Computed values

low-density amorphous InGaZnO4 (4.75 g/cm³), O atom (bonded to 2 Ga and 1 Zn; 2.76 Å from the defect) at an O vacancy holding one H (charge -1; as H on metal; the missing O was bonded to 2 In and 1 Ga; nearest metals Ga at 1.7 Å, In at 1.9 Å, Ga at 3.3 Å, Zn at 3.6 Å and In at 3.7 Å)
functional: LAK on r²SCAN geometries
remark: such values missed their lab check; a learned potential made the glass; it may ionize in a larger cell; metals trap two of the electrons, and in HSE06 such forms are almost never as stable as charge +1
nuclear quadrupole coupling constant C_Q of ¹⁷O: 4.68 MHz